| Formula | Space group | Functional | Result |
|---|---|---|---|
| CuPt₃ | Pmmm | r2SCAN meta-GGA | density 18.53 g/cm³; mean distance to the nearest neighbour 2.688 Å; lattice constant a 2.749 Å; lattice constant b 3.885 Å; lattice constant c 5.444 Å; mean distance from the Cu site to its 12 nearest neighbours 2.728 Å |
| Pt₂Cu₃Ag₃ | Fmmm | EAM (force field) | bulk modulus 137 GPa |